DFT results

r2SCAN gives CsZnCdBO3Cl2 [R3] a formation energy referenced to the R32 phases of CsZn2BO3Cl2 and CsCd2BO3Cl2 of -1.910 meV per atom.